Simulation summary

compound  system  theory  remark  segregation energy from a substitutional site in bulk Mo (negative if bound) [eV]
Cr at the Σ7 (321)[-111] symmetric tilt grain boundary in bcc Mo  substituting for Mo 3.3 Å from the boundary plane, one solute atom per 0.93 nm²  r²SCAN  this method missed its lab check  -0.01